Relaxed structures from a DFT study of the etch step (*Br)3(*O)2(*OH)2La → the surface without it + LaBr3(g) (LaBr3 leaving; once the site has reacted with 3 HBr) on bare hexagonal La2O3(0001)

They can include metastable forms and reference structures, such as a clean host or a free molecule. Learned potentials proposed many of the starting structures, and made any amorphous part.

A slab (36 La and 54 O atoms), relaxed in r2SCAN+rVV10 with the first 45 atoms held:
90
Lattice="11.7859 0 0 -5.893 10.2069 0 0 0 25" pbc="T T F"
O 1.963 1.134 6
O 5.891 1.134 6
O 9.82 1.134 6
O -0.001 4.536 6
O 3.927 4.536 6
O 7.856 4.536 6
O -1.966 7.938 6
O 1.963 7.938 6
O 5.891 7.938 6
La -0.001 2.267 6.603
La 3.928 2.267 6.603
La 7.856 2.267 6.603
La -1.965 5.67 6.603
La 1.963 5.67 6.603
La 5.892 5.67 6.603
La -3.93 9.072 6.603
La -0.001 9.072 6.603
La 3.928 9.072 6.603
O 3.926 0 8.106
O 7.855 0 8.106
O 11.784 0 8.106
O 1.962 3.402 8.106
O 5.891 3.402 8.106
O 9.819 3.402 8.106
O -0.002 6.805 8.106
O 3.926 6.805 8.106
O 7.855 6.805 8.106
La 1.96 1.131 9.585
La 5.888 1.131 9.585
La 9.817 1.131 9.585
La -0.005 4.533 9.585
La 3.924 4.533 9.585
La 7.853 4.533 9.585
La -1.969 7.936 9.585
La 1.96 7.936 9.585
La 5.888 7.936 9.585
O -0.004 2.265 10.241
O 3.924 2.265 10.241
O 7.853 2.265 10.241
O -1.968 5.668 10.241
O 1.96 5.668 10.241
O 5.889 5.668 10.241
O -3.933 9.07 10.241
O -0.004 9.07 10.241
O 3.924 9.07 10.241
O 1.96 1.131 12.027
O 5.889 1.132 12.027
O 9.817 1.13 12.027
O -0.004 4.534 12.027
O 3.924 4.533 12.028
O 7.853 4.533 12.026
O -1.968 7.936 12.027
O 1.96 7.936 12.027
O 5.888 7.936 12.026
La -0.005 2.265 12.683
La 3.924 2.265 12.683
La 7.853 2.265 12.683
La -1.969 5.668 12.683
La 1.96 5.668 12.683
La 5.888 5.668 12.683
La -3.933 9.07 12.683
La -0.004 9.07 12.683
La 3.924 9.07 12.683
O 1.959 3.4 14.161
O 5.891 3.401 14.162
O 9.817 3.397 14.161
O -0.003 6.802 14.161
O 3.925 6.8 14.162
O 7.852 6.802 14.161
O -1.969 10.202 14.161
O 1.96 10.204 14.162
O 5.89 10.204 14.161
La 1.96 1.131 15.664
La 5.889 1.131 15.663
La 9.817 1.132 15.664
La -0.003 4.533 15.664
La 3.924 4.534 15.663
La 7.852 4.533 15.663
La -1.969 7.937 15.663
La 1.959 7.936 15.664
La 5.889 7.936 15.664
O -0.004 2.265 16.266
O 3.924 2.266 16.264
O 7.852 2.265 16.266
O -1.969 5.667 16.263
O 1.96 5.667 16.266
O 5.889 5.668 16.265
O -3.933 9.07 16.266
O -0.005 9.07 16.266
O 3.924 9.07 16.264

A slab (1 Br, 1 H, 36 La and 54 O atoms), relaxed in r2SCAN+rVV10 with the first 45 atoms held:
92
Lattice="11.7859 0 0 -5.893 10.2069 0 0 0 25" pbc="T T F"
O 1.963 1.134 6
O 5.891 1.134 6
O 9.82 1.134 6
O -0.001 4.536 6
O 3.927 4.536 6
O 7.856 4.536 6
O -1.966 7.938 6
O 1.963 7.938 6
O 5.891 7.938 6
La -0.001 2.267 6.603
La 3.928 2.267 6.603
La 7.856 2.267 6.603
La -1.965 5.67 6.603
La 1.963 5.67 6.603
La 5.892 5.67 6.603
La -3.93 9.072 6.603
La -0.001 9.072 6.603
La 3.928 9.072 6.603
O 3.926 0 8.106
O 7.855 0 8.106
O 11.784 0 8.106
O 1.962 3.402 8.106
O 5.891 3.402 8.106
O 9.819 3.402 8.106
O -0.002 6.805 8.106
O 3.926 6.805 8.106
O 7.855 6.805 8.106
La 1.96 1.131 9.585
La 5.888 1.131 9.585
La 9.817 1.131 9.585
La -0.005 4.533 9.585
La 3.924 4.533 9.585
La 7.853 4.533 9.585
La -1.969 7.936 9.585
La 1.96 7.936 9.585
La 5.888 7.936 9.585
O -0.004 2.265 10.241
O 3.924 2.265 10.241
O 7.853 2.265 10.241
O -1.968 5.668 10.241
O 1.96 5.668 10.241
O 5.889 5.668 10.241
O -3.933 9.07 10.241
O -0.004 9.07 10.241
O 3.924 9.07 10.241
O 7.852 4.578 11.945
O -0.007 4.537 12.03
O 3.928 4.537 12.029
O -1.956 7.905 11.975
O 5.876 7.904 11.975
O 5.843 1.114 12.121
O 9.863 1.116 12.119
O 1.96 1.168 12.144
O 1.96 7.945 12.064
La 7.853 2.337 12.676
La -1.981 5.646 12.681
La 5.901 5.646 12.681
La 1.961 5.652 12.705
La -3.933 9.031 12.685
La -0.046 9.032 12.661
La 3.965 9.033 12.661
La -0.003 2.326 12.752
La 3.923 2.326 12.752
O 6.102 3.516 14.075
O 9.602 3.518 14.075
O 1.964 3.577 14.109
O 7.857 0.01 14.245
O -0.088 6.829 14.21
O 4.007 6.83 14.211
O -3.93 6.863 14.276
O -2.125 9.86 14.251
O 6.041 9.858 14.252
La 1.961 1.138 15.574
La 5.99 1.062 15.602
La 9.718 1.06 15.605
O -0.089 2.204 15.577
O 4.011 2.202 15.588
La 7.854 4.513 15.696
La -1.887 7.856 15.673
La 5.806 7.857 15.674
La 1.961 7.977 15.656
La 0.051 4.544 15.758
La 3.87 4.543 15.759
O 1.96 5.786 16.187
O 7.853 2.229 16.332
O -1.928 5.614 16.34
O 5.848 5.614 16.338
O 0.007 9.067 16.326
O 3.914 9.066 16.331
O -3.934 9.089 16.765
H -3.933 9.144 17.727
Br 1.954 3.033 18.018

A slab (1 Br, 1 H, 36 La and 54 O atoms), relaxed in r2SCAN+rVV10 with the first 45 atoms held:
92
Lattice="11.7859 0 0 -5.893 10.2069 0 0 0 25" pbc="T T F"
O 1.963 1.134 6
O 5.891 1.134 6
O 9.82 1.134 6
O -0.001 4.536 6
O 3.927 4.536 6
O 7.856 4.536 6
O -1.966 7.938 6
O 1.963 7.938 6
O 5.891 7.938 6
La -0.001 2.267 6.603
La 3.928 2.267 6.603
La 7.856 2.267 6.603
La -1.965 5.67 6.603
La 1.963 5.67 6.603
La 5.892 5.67 6.603
La -3.93 9.072 6.603
La -0.001 9.072 6.603
La 3.928 9.072 6.603
O 3.926 0 8.106
O 7.855 0 8.106
O 11.784 0 8.106
O 1.962 3.402 8.106
O 5.891 3.402 8.106
O 9.819 3.402 8.106
O -0.002 6.805 8.106
O 3.926 6.805 8.106
O 7.855 6.805 8.106
La 1.96 1.131 9.585
La 5.888 1.131 9.585
La 9.817 1.131 9.585
La -0.005 4.533 9.585
La 3.924 4.533 9.585
La 7.853 4.533 9.585
La -1.969 7.936 9.585
La 1.96 7.936 9.585
La 5.888 7.936 9.585
O -0.004 2.265 10.241
O 3.924 2.265 10.241
O 7.853 2.265 10.241
O -1.968 5.668 10.241
O 1.96 5.668 10.241
O 5.889 5.668 10.241
O -3.933 9.07 10.241
O -0.004 9.07 10.241
O 3.924 9.07 10.241
O 7.809 4.516 11.945
O 5.921 1.132 11.98
O 9.816 1.131 12.042
O 3.95 4.563 11.973
O 5.887 7.926 12.015
O 0.031 4.5 12.12
O 1.948 7.933 12.059
O -1.971 7.985 12.11
O 1.925 1.112 12.153
La 3.957 2.289 12.688
La 7.863 2.289 12.681
La -2.032 5.635 12.674
La 2.014 5.651 12.661
La 5.913 5.672 12.682
La -3.986 9.032 12.747
La 0.009 9.119 12.659
La 3.941 9.07 12.703
La -0.054 2.239 12.757
O 9.58 3.547 14.075
O 7.869 6.597 14.064
O 5.748 10.05 14.122
O 7.796 0.056 14.221
O 2.356 3.463 14.246
O 3.928 6.73 14.209
O -0.011 6.783 14.247
O 4.122 0.296 14.263
O 5.84 3.359 14.273
O 0.006 2.364 15.478
La 1.961 1.119 15.574
La 0.008 4.659 15.601
La -1.864 7.885 15.613
La 5.997 1.1 15.674
La 7.873 4.542 15.694
La 3.949 4.649 15.676
La 1.926 7.915 15.666
O -3.831 9.029 15.688
La 9.826 1.076 15.753
La 5.851 7.996 15.772
O 3.816 9.016 16.218
O 7.918 2.257 16.344
O -1.936 5.683 16.335
O 1.956 5.677 16.341
O 5.919 5.735 16.321
O 0.004 9.064 16.325
O 3.906 2.261 16.765
H 3.851 2.231 17.726
Br 0.264 0.31 18.024

A slab (1 Br, 1 H, 36 La and 54 O atoms), relaxed in r2SCAN+rVV10 with the first 45 atoms held:
92
Lattice="11.7859 0 0 -5.893 10.2069 0 0 0 25" pbc="T T F"
O 1.963 1.134 6
O 5.891 1.134 6
O 9.82 1.134 6
O -0.001 4.536 6
O 3.927 4.536 6
O 7.856 4.536 6
O -1.966 7.938 6
O 1.963 7.938 6
O 5.891 7.938 6
La -0.001 2.267 6.603
La 3.928 2.267 6.603
La 7.856 2.267 6.603
La -1.965 5.67 6.603
La 1.963 5.67 6.603
La 5.892 5.67 6.603
La -3.93 9.072 6.603
La -0.001 9.072 6.603
La 3.928 9.072 6.603
O 3.926 0 8.106
O 7.855 0 8.106
O 11.784 0 8.106
O 1.962 3.402 8.106
O 5.891 3.402 8.106
O 9.819 3.402 8.106
O -0.002 6.805 8.106
O 3.926 6.805 8.106
O 7.855 6.805 8.106
La 1.96 1.131 9.585
La 5.888 1.131 9.585
La 9.817 1.131 9.585
La -0.005 4.533 9.585
La 3.924 4.533 9.585
La 7.853 4.533 9.585
La -1.969 7.936 9.585
La 1.96 7.936 9.585
La 5.888 7.936 9.585
O -0.004 2.265 10.241
O 3.924 2.265 10.241
O 7.853 2.265 10.241
O -1.968 5.668 10.241
O 1.96 5.668 10.241
O 5.889 5.668 10.241
O -3.933 9.07 10.241
O -0.004 9.07 10.241
O 3.924 9.07 10.241
O 5.923 1.133 11.986
O 9.79 1.154 11.977
O 0.028 4.534 12.047
O 7.853 4.482 11.975
O 3.902 4.556 12.032
O 1.955 1.1 12.072
O 1.959 7.929 12.059
O 5.895 7.945 12.096
O -1.987 7.969 12.107
La -0.028 2.248 12.684
La 3.949 2.262 12.687
La 7.854 2.258 12.681
La 5.926 5.635 12.668
La -1.99 5.653 12.71
La 1.953 5.673 12.667
La 0.001 9.099 12.699
La 3.921 9.125 12.678
La -3.949 9.069 12.756
O 11.548 0.172 14.11
O 7.829 6.435 14.112
O 7.852 0.019 14.156
O 4.161 0.274 14.242
O -1.922 3.431 14.182
O 5.789 3.387 14.227
O -0.042 6.786 14.21
O 3.977 6.784 14.241
O 2.096 3.28 14.285
O -3.973 9.011 15.323
La 3.94 4.615 15.638
La 5.8 7.87 15.599
La 1.934 1.135 15.658
La 5.953 1.086 15.71
La 9.846 1.136 15.695
La -0.019 4.539 15.701
La 7.86 4.564 15.723
La 1.991 7.921 15.65
La -1.892 7.939 15.757
O 7.872 2.269 16.247
O 1.963 5.665 16.245
O 0.095 9.037 16.234
O 0.032 2.263 16.308
O 5.875 5.691 16.35
O 3.937 9.06 16.284
O -1.944 5.692 16.356
O 3.971 2.403 16.685
H 3.875 2.062 17.586
Br -2.74 9.869 18.157

A slab (2 Br, 2 H, 36 La and 54 O atoms), relaxed in r2SCAN+rVV10 with the first 45 atoms held:
94
Lattice="11.7859 0 0 -5.893 10.2069 0 0 0 25" pbc="T T F"
O 1.963 1.134 6
O 5.891 1.134 6
O 9.82 1.134 6
O -0.001 4.536 6
O 3.927 4.536 6
O 7.856 4.536 6
O -1.966 7.938 6
O 1.963 7.938 6
O 5.891 7.938 6
La -0.001 2.267 6.603
La 3.928 2.267 6.603
La 7.856 2.267 6.603
La -1.965 5.67 6.603
La 1.963 5.67 6.603
La 5.892 5.67 6.603
La -3.93 9.072 6.603
La -0.001 9.072 6.603
La 3.928 9.072 6.603
O 3.926 0 8.106
O 7.855 0 8.106
O 11.784 0 8.106
O 1.962 3.402 8.106
O 5.891 3.402 8.106
O 9.819 3.402 8.106
O -0.002 6.805 8.106
O 3.926 6.805 8.106
O 7.855 6.805 8.106
La 1.96 1.131 9.585
La 5.888 1.131 9.585
La 9.817 1.131 9.585
La -0.005 4.533 9.585
La 3.924 4.533 9.585
La 7.853 4.533 9.585
La -1.969 7.936 9.585
La 1.96 7.936 9.585
La 5.888 7.936 9.585
O -0.004 2.265 10.241
O 3.924 2.265 10.241
O 7.853 2.265 10.241
O -1.968 5.668 10.241
O 1.96 5.668 10.241
O 5.889 5.668 10.241
O -3.933 9.07 10.241
O -0.004 9.07 10.241
O 3.924 9.07 10.241
O 1.97 1.129 12.002
O 5.872 1.127 12.006
O 9.84 1.129 11.978
O 0.003 4.505 11.993
O 3.931 4.542 11.978
O 7.83 4.517 11.976
O 1.962 7.928 12.218
O 5.881 7.939 12.169
O -1.97 7.979 12.193
La -0.006 2.251 12.698
La 3.919 2.317 12.656
La 7.873 2.252 12.684
La -1.986 5.615 12.711
La 1.95 5.595 12.664
La 5.908 5.631 12.689
La -3.974 9.12 12.714
La 0.023 9.139 12.748
La 3.922 9.168 12.768
O -0.013 0.238 14.141
O 7.918 0.263 14.068
O 4.003 0.394 14.162
O 9.765 3.372 14.207
O 3.925 6.489 14.214
O 2.056 3.322 14.283
O 5.816 3.278 14.325
O -0.058 6.422 14.254
O 7.867 6.39 14.256
H -2.411 9.922 14.656
O -3.668 9.04 15.258
O 0.063 8.968 15.427
La 2.017 7.733 15.462
La 5.964 7.829 15.613
La 5.996 1.099 15.742
La 9.848 1.086 15.748
La 3.954 4.584 15.724
O 3.915 8.936 15.655
La 1.797 1.128 15.848
La 0.017 4.51 15.771
La 7.868 4.458 15.786
La -1.85 7.667 15.787
O -0.032 2.303 16.313
O 7.871 2.154 16.429
O 1.992 5.653 16.391
O 5.907 5.682 16.377
O -1.965 5.537 16.512
O 3.891 2.351 16.71
H 3.944 1.983 17.603
Br 6.1 9.697 17.984
Br -1.639 9.749 18.06

A slab (2 Br, 2 H, 36 La and 54 O atoms), relaxed in r2SCAN+rVV10 with the first 45 atoms held:
94
Lattice="11.7859 0 0 -5.893 10.2069 0 0 0 25" pbc="T T F"
O 1.963 1.134 6
O 5.891 1.134 6
O 9.82 1.134 6
O -0.001 4.536 6
O 3.927 4.536 6
O 7.856 4.536 6
O -1.966 7.938 6
O 1.963 7.938 6
O 5.891 7.938 6
La -0.001 2.267 6.603
La 3.928 2.267 6.603
La 7.856 2.267 6.603
La -1.965 5.67 6.603
La 1.963 5.67 6.603
La 5.892 5.67 6.603
La -3.93 9.072 6.603
La -0.001 9.072 6.603
La 3.928 9.072 6.603
O 3.926 0 8.106
O 7.855 0 8.106
O 11.784 0 8.106
O 1.962 3.402 8.106
O 5.891 3.402 8.106
O 9.819 3.402 8.106
O -0.002 6.805 8.106
O 3.926 6.805 8.106
O 7.855 6.805 8.106
La 1.96 1.131 9.585
La 5.888 1.131 9.585
La 9.817 1.131 9.585
La -0.005 4.533 9.585
La 3.924 4.533 9.585
La 7.853 4.533 9.585
La -1.969 7.936 9.585
La 1.96 7.936 9.585
La 5.888 7.936 9.585
O -0.004 2.265 10.241
O 3.924 2.265 10.241
O 7.853 2.265 10.241
O -1.968 5.668 10.241
O 1.96 5.668 10.241
O 5.889 5.668 10.241
O -3.933 9.07 10.241
O -0.004 9.07 10.241
O 3.924 9.07 10.241
O 1.994 1.114 12.012
O 5.865 1.138 11.966
O 9.814 1.126 12.038
O 3.911 4.511 11.964
O 7.86 4.498 11.976
O 0.006 4.56 12.059
O -1.994 7.971 12.102
O 1.984 7.925 12.159
O 5.875 7.967 12.176
La 7.835 2.249 12.697
La 0.015 2.268 12.703
La 3.931 2.297 12.673
La 1.996 5.615 12.665
La 5.905 5.611 12.684
La -2.011 5.658 12.715
La -3.963 9.102 12.715
La 0.013 9.114 12.677
La 3.918 9.138 12.768
O 7.635 0.178 14.1
O 4.186 0.234 14.188
O 0.063 0.361 14.204
O 9.812 3.412 14.228
O 7.772 6.415 14.193
O 3.987 6.455 14.164
O 2.05 3.308 14.261
O 5.843 3.355 14.258
O -0.078 6.759 14.297
H -2.413 9.907 14.648
O -3.65 9.069 15.247
O 3.923 8.989 15.37
La 1.953 7.811 15.492
La 5.965 7.826 15.547
La 9.903 1.138 15.744
La -0.01 4.555 15.697
La 3.96 4.609 15.706
La 6.046 1.074 15.816
La 7.866 4.51 15.766
La 1.77 1.148 15.901
La -1.786 7.81 15.979
O 0.182 8.998 16.215
O 1.971 5.662 16.301
O 7.919 2.211 16.383
O -0.029 2.394 16.38
O 5.909 5.715 16.392
O -1.958 5.613 16.47
O 3.948 2.37 16.649
H 3.932 1.981 17.538
Br 5.773 9.717 17.911
Br -2.256 9.914 18.211

A slab (3 Br, 3 H, 36 La and 54 O atoms), relaxed in r2SCAN+rVV10 with the first 45 atoms held:
96
Lattice="11.7859 0 0 -5.893 10.2069 0 0 0 25" pbc="T T F"
O 1.963 1.134 6
O 5.891 1.134 6
O 9.82 1.134 6
O -0.001 4.536 6
O 3.927 4.536 6
O 7.856 4.536 6
O -1.966 7.938 6
O 1.963 7.938 6
O 5.891 7.938 6
La -0.001 2.267 6.603
La 3.928 2.267 6.603
La 7.856 2.267 6.603
La -1.965 5.67 6.603
La 1.963 5.67 6.603
La 5.892 5.67 6.603
La -3.93 9.072 6.603
La -0.001 9.072 6.603
La 3.928 9.072 6.603
O 3.926 0 8.106
O 7.855 0 8.106
O 11.784 0 8.106
O 1.962 3.402 8.106
O 5.891 3.402 8.106
O 9.819 3.402 8.106
O -0.002 6.805 8.106
O 3.926 6.805 8.106
O 7.855 6.805 8.106
La 1.96 1.131 9.585
La 5.888 1.131 9.585
La 9.817 1.131 9.585
La -0.005 4.533 9.585
La 3.924 4.533 9.585
La 7.853 4.533 9.585
La -1.969 7.936 9.585
La 1.96 7.936 9.585
La 5.888 7.936 9.585
O -0.004 2.265 10.241
O 3.924 2.265 10.241
O 7.853 2.265 10.241
O -1.968 5.668 10.241
O 1.96 5.668 10.241
O 5.889 5.668 10.241
O -3.933 9.07 10.241
O -0.004 9.07 10.241
O 3.924 9.07 10.241
O 5.939 1.133 12.004
O 3.905 4.521 12.021
O 7.838 4.504 11.964
O 5.901 7.948 11.969
O -2.013 8.018 12.032
O 1.978 1.114 12.101
O 9.805 1.183 12.061
O 0.04 4.476 12.228
O 1.914 7.892 12.192
La 4.009 2.267 12.662
La 7.866 2.306 12.719
La 1.995 5.633 12.671
La -2.042 5.704 12.729
La 5.923 5.684 12.683
La -0.047 9.086 12.674
La 3.964 9.081 12.678
La 0.003 2.158 12.823
La -4.018 9.045 12.755
O 5.61 10.06 14.037
O 7.762 6.638 14.161
O 4.255 6.804 14.199
O 7.789 0.041 14.263
O 4.333 0.242 14.268
O 2.394 3.01 14.346
O 5.835 3.566 14.3
O 9.571 3.69 14.253
O -0.458 6.919 14.332
H 2.03 3.86 14.698
H -2.398 10.079 14.676
O 1.887 5.458 15.139
O -3.675 9.381 15.333
La 1.953 7.898 15.377
O -0.036 2.321 15.547
La -0.283 4.627 15.723
La 4.134 4.707 15.738
La 5.902 8.01 15.675
La 9.811 0.989 15.769
La 7.812 4.546 15.787
La 6.093 0.965 15.992
La -1.873 7.902 15.996
O 3.791 8.911 16.099
La 1.928 1.319 16.252
O 0.22 8.905 16.346
O 7.933 2.22 16.4
O 5.925 5.829 16.486
O -2.09 5.701 16.593
O 4.25 2.458 16.697
H 4.156 2.384 17.658
Br 1.737 4.016 18.025
Br 11.74 0.013 18.07
Br -2.099 10.022 18.302

A slab (3 Br, 3 H, 36 La and 54 O atoms), relaxed in r2SCAN+rVV10 with the first 45 atoms held:
96
Lattice="11.7859 0 0 -5.893 10.2069 0 0 0 25" pbc="T T F"
O 1.963 1.134 6
O 5.891 1.134 6
O 9.82 1.134 6
O -0.001 4.536 6
O 3.927 4.536 6
O 7.856 4.536 6
O -1.966 7.938 6
O 1.963 7.938 6
O 5.891 7.938 6
La -0.001 2.267 6.603
La 3.928 2.267 6.603
La 7.856 2.267 6.603
La -1.965 5.67 6.603
La 1.963 5.67 6.603
La 5.892 5.67 6.603
La -3.93 9.072 6.603
La -0.001 9.072 6.603
La 3.928 9.072 6.603
O 3.926 0 8.106
O 7.855 0 8.106
O 11.784 0 8.106
O 1.962 3.402 8.106
O 5.891 3.402 8.106
O 9.819 3.402 8.106
O -0.002 6.805 8.106
O 3.926 6.805 8.106
O 7.855 6.805 8.106
La 1.96 1.131 9.585
La 5.888 1.131 9.585
La 9.817 1.131 9.585
La -0.005 4.533 9.585
La 3.924 4.533 9.585
La 7.853 4.533 9.585
La -1.969 7.936 9.585
La 1.96 7.936 9.585
La 5.888 7.936 9.585
O -0.004 2.265 10.241
O 3.924 2.265 10.241
O 7.853 2.265 10.241
O -1.968 5.668 10.241
O 1.96 5.668 10.241
O 5.889 5.668 10.241
O -3.933 9.07 10.241
O -0.004 9.07 10.241
O 3.924 9.07 10.241
O 1.981 1.146 11.988
O 5.882 1.117 11.994
O 0.005 4.502 11.984
O 3.91 4.504 11.951
O 7.88 4.486 12.003
O 9.802 1.136 12.144
O -1.979 7.975 12.105
O 1.976 7.963 12.104
O 5.872 7.98 12.159
La 0.009 2.281 12.684
La 3.958 2.309 12.668
La 7.787 2.263 12.747
La 1.964 5.643 12.66
La 5.888 5.591 12.659
La -1.947 5.659 12.715
La -3.952 9.133 12.675
La 0.005 9.085 12.747
La 3.896 9.095 12.749
O 0.237 6.491 14.128
O 7.702 6.471 14.139
O 7.563 0.106 14.21
O 0.302 0.251 14.232
O 4.03 0.347 14.234
O 5.779 3.461 14.152
O 3.96 6.476 14.209
O 2.031 3.274 14.328
O -1.899 3.596 14.256
H -2.106 9.716 14.678
H -3.469 7.615 14.785
O -3.351 8.554 15.256
O 3.986 9.024 15.294
La 5.878 7.79 15.522
La 1.912 7.833 15.61
La 1.794 1.252 15.726
La -0.032 4.63 15.733
La 3.946 4.604 15.712
La 7.891 4.596 15.743
La 9.83 1.133 15.775
La 6.064 0.967 15.962
O -0.237 8.812 15.977
O 7.887 2.345 16.124
O -0.057 2.34 16.355
O 1.978 5.69 16.407
O 5.895 5.702 16.396
O 3.945 2.322 16.628
O -1.964 5.758 16.613
La -1.947 7.966 17.07
H 3.967 2.031 17.557
Br -4.948 9.322 17.959
Br 2.354 9.814 17.962
Br 4.594 0.162 18.804

A slab (3 Br, 3 H, 36 La and 54 O atoms), relaxed in r2SCAN+rVV10 with the first 45 atoms held:
96
Lattice="11.7859 0 0 -5.893 10.2069 0 0 0 25" pbc="T T F"
O 1.963 1.134 6
O 5.891 1.134 6
O 9.82 1.134 6
O -0.001 4.536 6
O 3.927 4.536 6
O 7.856 4.536 6
O -1.966 7.938 6
O 1.963 7.938 6
O 5.891 7.938 6
La -0.001 2.267 6.603
La 3.928 2.267 6.603
La 7.856 2.267 6.603
La -1.965 5.67 6.603
La 1.963 5.67 6.603
La 5.892 5.67 6.603
La -3.93 9.072 6.603
La -0.001 9.072 6.603
La 3.928 9.072 6.603
O 3.926 0 8.106
O 7.855 0 8.106
O 11.784 0 8.106
O 1.962 3.402 8.106
O 5.891 3.402 8.106
O 9.819 3.402 8.106
O -0.002 6.805 8.106
O 3.926 6.805 8.106
O 7.855 6.805 8.106
La 1.96 1.131 9.585
La 5.888 1.131 9.585
La 9.817 1.131 9.585
La -0.005 4.533 9.585
La 3.924 4.533 9.585
La 7.853 4.533 9.585
La -1.969 7.936 9.585
La 1.96 7.936 9.585
La 5.888 7.936 9.585
O -0.004 2.265 10.241
O 3.924 2.265 10.241
O 7.853 2.265 10.241
O -1.968 5.668 10.241
O 1.96 5.668 10.241
O 5.889 5.668 10.241
O -3.933 9.07 10.241
O -0.004 9.07 10.241
O 3.924 9.07 10.241
O 2 1.125 12.047
O 5.855 1.129 11.967
O 9.823 1.119 12.05
O 3.896 4.484 11.966
O 7.873 4.512 11.97
O -0.006 4.581 12.013
O -1.997 7.967 12.075
O 1.979 7.916 12.202
O 5.894 7.993 12.222
La 0.013 2.324 12.725
La 3.957 2.291 12.7
La 7.822 2.278 12.689
La 1.986 5.579 12.694
La 5.895 5.577 12.718
La -1.997 5.652 12.727
La -3.918 9.106 12.718
La -0.01 9.104 12.652
La 3.915 9.128 12.712
O 4.194 0.136 14.103
O 7.672 0.195 14.132
O 5.927 3.377 14.131
O 9.81 3.382 14.242
O 4.012 6.37 14.179
O 7.795 6.451 14.235
O 1.813 3.45 14.336
O -0.139 6.718 14.272
O 0.06 0.661 14.427
H -2.44 9.969 14.649
O 3.987 8.964 15.239
La 1.929 7.892 15.333
O -3.722 9.152 15.264
La 9.758 1.089 15.637
La 5.971 7.78 15.558
La 6.029 1.033 15.807
La 7.877 4.496 15.789
La 0.05 4.642 15.822
La 3.875 4.671 15.86
La -1.838 7.822 15.942
La 1.681 1.144 16.063
O 3.985 2.248 16.23
O 1.946 5.871 16.22
O 0.148 8.971 16.155
O 7.86 2.219 16.4
O 5.907 5.684 16.422
O -1.961 5.637 16.483
O -0.396 2.43 16.775
H 3.852 2.206 17.196
H -0.255 2.441 17.732
Br 5.673 9.67 17.927
Br -2.236 9.936 18.144
Br 2.063 3.475 18.314

A slab (3 Br, 3 H, 36 La and 54 O atoms), relaxed in r2SCAN+rVV10 with the first 45 atoms held:
96
Lattice="11.7859 0 0 -5.893 10.2069 0 0 0 27.5" pbc="T T F"
O 1.963 1.134 6
O 5.891 1.134 6
O 9.82 1.134 6
O -0.001 4.536 6
O 3.927 4.536 6
O 7.856 4.536 6
O -1.966 7.938 6
O 1.963 7.938 6
O 5.891 7.938 6
La -0.001 2.267 6.603
La 3.928 2.267 6.603
La 7.856 2.267 6.603
La -1.965 5.67 6.603
La 1.963 5.67 6.603
La 5.892 5.67 6.603
La -3.93 9.072 6.603
La -0.001 9.072 6.603
La 3.928 9.072 6.603
O 3.926 0 8.106
O 7.855 0 8.106
O 11.784 0 8.106
O 1.962 3.402 8.106
O 5.891 3.402 8.106
O 9.819 3.402 8.106
O -0.002 6.805 8.106
O 3.926 6.805 8.106
O 7.855 6.805 8.106
La 1.96 1.131 9.585
La 5.888 1.131 9.585
La 9.817 1.131 9.585
La -0.005 4.533 9.585
La 3.924 4.533 9.585
La 7.853 4.533 9.585
La -1.969 7.936 9.585
La 1.96 7.936 9.585
La 5.888 7.936 9.585
O -0.004 2.265 10.241
O 3.924 2.265 10.241
O 7.853 2.265 10.241
O -1.968 5.668 10.241
O 1.96 5.668 10.241
O 5.889 5.668 10.241
O -3.933 9.07 10.241
O -0.004 9.07 10.241
O 3.924 9.07 10.241
O 5.94 1.133 12.004
O 3.904 4.52 12.022
O 7.838 4.504 11.964
O 5.902 7.949 11.968
O -2.013 8.019 12.033
O 1.977 1.115 12.103
O 9.806 1.183 12.061
O 0.04 4.475 12.229
O 1.914 7.891 12.189
La 4.009 2.267 12.661
La 7.866 2.307 12.719
La 1.995 5.633 12.671
La -2.043 5.705 12.728
La 5.923 5.684 12.684
La -0.046 9.085 12.675
La 3.963 9.079 12.677
La 0.002 2.159 12.824
La -4.018 9.044 12.754
O 5.606 10.058 14.042
O 7.764 6.638 14.159
O 4.256 6.806 14.198
O 7.79 0.035 14.263
O 4.336 0.243 14.271
O 5.835 3.569 14.298
O 9.572 3.689 14.251
O -0.458 6.921 14.33
O 2.402 3.007 14.352
H 2.032 3.856 14.698
H -2.396 10.08 14.677
O 1.887 5.457 15.137
O -3.675 9.381 15.334
La 1.954 7.897 15.379
O -0.034 2.321 15.546
La -0.282 4.626 15.722
La 4.135 4.706 15.737
La 5.902 8.012 15.675
La 9.814 0.987 15.769
La 7.812 4.545 15.785
La 6.094 0.962 15.996
La -1.872 7.901 15.995
O 3.79 8.909 16.107
La 1.931 1.319 16.254
O 0.22 8.903 16.349
O 7.933 2.218 16.398
O 5.927 5.829 16.485
O -2.089 5.699 16.592
O 4.254 2.459 16.701
H 4.161 2.388 17.661
Br 1.74 4.018 18.025
Br 11.741 0.014 18.072
Br -2.097 10.021 18.303
